Computed values

SevenNet-0 (machine-learned potential) run on CCrN2Nb2(010) surface [Imm2], 8.6 Å thick film finished: surface energy = 0.85 J/m2
r²SCAN+rVV10 run on AlGaIn4N6 [Cm] finished: hole mass (harmonic mean over directions) = 0.275 m_e, energy of mixing from In2GaN3 and In2AlN3 in the Cmc21 structure = 0.983 meV/atom
DFT (PBE) run on HfNTi [Cmmm] (remark: doubtful: it includes the strain energy of another functional's geometry) finished: energy of formation = -1.27 eV/atom
DFT (PBEsol) run on AlAs3Ga2(11-20) surface [P3m1], 10.0 Å thick film finished: electron affinity = 4.41 eV
rSCAN run on In3Ga3PAs5 [Pmm2], S substituting for As (site 2 of 3), 10% S finished: calculated gap between filled and empty levels = 0.000 eV
DFT (PBEsol) run on AsCl2CsSr2 [P-6m2] finished: lattice constant a = 4.383 Å, lattice constant c = 11.93 Å
MACE-MPA-0 (machine-learned potential) run on Cd4PbS5(010) surface [C2/m], 3.9 Å thick film finished: surface energy = 0.23 J/m2
PBE+D3(BJ) run on AsGa5NP3 [Cm] (remark: doubtful: the gap is so narrow that the bands may be inverted) finished: mean electron mass = 0.05 m_e
r2SCAN meta-GGA run on Si4TaTi [Amm2] finished: density of states within about 0.4 eV of the Fermi level = 0.389 states/eV per atom
r2SCAN meta-GGA run on GaAlAs2 [Cm], (010) surface, 10.0 Å film finished: electron affinity = 3.81 eV
PBE0@PBE run on orthorhombic-II O2Zr(001) surface, 12.9 Å thick film finished: calculated band gap = 5.96 eV; vs observed: bulk O2Zr (phase not stated): band gap 5.6 eV (nominal reported gap)
PET-MAD-S 1.6 (machine-learned potential) run on As3Ga2In2P [Cm] finished: volume = 25.0 Å³/atom